{"formula": "gas-phase dissociative electron attachment e⁻ + ZrCl4(NHMe2) → ZrCl3(NHMe2) + Cl⁻", "xc": "r2SCAN-D4//ωB97X-D3(BJ)", "remark": "not checked against measurements", "0 K thermochemical threshold energy [eV]": 1.19}
{"formula": "extra La atom in H-free amorphous silicon oxycarbide with 9% C", "case": "q = 0, ensemble mean over amorphous models, lowest-energy site in each", "xc": "DFT (r2SCAN)", "remark": "not checked against measurements; the glass is a bond-switching model", "E_sol (ref. bulk La) [eV]": -0.77, "insertion energy relative to an isolated La atom [eV]": -4.70}